First-principles data

Crystal  Space group  System  Functional  Result
molybdenum  Im-3m  Rh randomly substituted for Mo, concentration of 3.0 per 100 host sites  PBEsol  typical Rh–Rh NN distance 5.28 Å; typical distance d(Rh–Mo) to the closest Mo atom 2.72 Å; typical Mo–Mo NN distance 2.68 Å
tungsten  Im-3m  Rh randomly substituted for W, concentration of 12.0 per 100 host sites  PBEsol  typical Rh–Rh NN distance 2.84 Å; typical distance d(Rh–W) to the closest W atom 2.66 Å; typical W–W NN distance 2.67 Å